the (101) orthorhombic Ti6MnRu5 surface [#71] (nonmagnetic calculation) was studied in r²SCAN, where its surface energy equals 3.10 J/m2. the (150) orthorhombic CaGa surface [#63] was studied in r²SCAN, where its surface energy equals 0.75 J/m2. tetragonal LiHf2H6 [#139] was studied in the RPA on formation and cohesion (on r²SCAN's orbitals), where its formation energy by the RPA equals -0.42 eV per atom and its cohesive energy by the RPA equals 3.54 eV per atom. Within r²SCAN, tetragonal NbSe4 [#124] is found to have a density of 5.95 g/cm³, an energy above competing phases of 49 meV/atom, a cohesive energy of 3.91 eV/atom and a states at Fermi level of 0.23 per eV per atom. cubic ZrPtGe [#216] was studied in a photovoltaic cell's simulation (drift-diffusion, with HSE06's gap and AMSET on r²SCAN's bands), where its cell efficiency under the laser at 638 nm equals 0.00 %. Within r²SCAN, tetragonal HfZr4C4 [#87] is found to have a shear modulus of 141 GPa and a Young's modulus of 340 GPa. η-manganese(II) nitride [#139] was studied in r²SCAN, where its volume equals 10.6 Å³/atom. rhombohedral Bi3Cu2Sb3O14 [#166] was studied in r²SCAN (remark: the magnetic order is undecided), where its net magnetic moment equals 0.09 μB/atom. Within r²SCAN, tetragonal Sr2OTe [#129] is found to have a bulk modulus of 47 GPa. cubic Mn2RuSi [#216] was studied in r²SCAN+DMFT at 600 K with a fixed double counting, where its magnetic ions' share of the states at the poorer edge of the gap by DMFT, taken as 0 if there is no gap or a wide band sets it equals 0.00 %. Within r²SCAN, orthorhombic Ni5Pd2 [#72] is found to have a volume of 12.2 Å³/atom. triclinic AgVCl5 [#2] was studied in HSE06, where its volume equals 29.2 Å³/atom.